zinc-blende GaAs (F-43m), vacancy of As next to a vacancy of Ga, charge 0, atom: As with 3 Ga at 2.41 to 2.44 Å, 2.2 Å from the defect; PBEsol ΔSCF on r2SCAN geometries (remark: such values missed their lab check; one k-point can split like atoms by about 0.3 eV); core-level As 3d binding-energy shift (relative to the perfect crystal): -0.67 eV